## Pd<sub>5</sub>IrGeSi<sub>2</sub> (Amm2)
PET-OMat-S (machine-learned potential) results
lowest zone-centre optic mode frequency (negative when imaginary): 52.08 cm⁻¹

## Sn<sub>2</sub>Hg<sub>2</sub>Se<sub>3</sub>Te (Pmmm)
PET-OMat-S (machine-learned potential) results
remark: without LO-TO splitting
maximum zone-center phonon frequency (no LO-TO splitting): 120 cm⁻¹

## Pt<sub>2</sub>GeSi (Pmc2<sub>1</sub>), +2.4% uniaxial strain along [001], other dimensions held
GGA-PBEsol results
electronic DOS in a window of about ±0.2 eV centered on the Fermi energy: 0.239 states/eV per atom
strain energy: 6.594 meV atom⁻¹
tension-positive uniaxial stress: 5.571 GPa

## Co6MnO8 (Fm-3m)
PET-OMat-S (machine-learned potential) results
remark: not the ground state
volume per atom: 10 Å^3/atom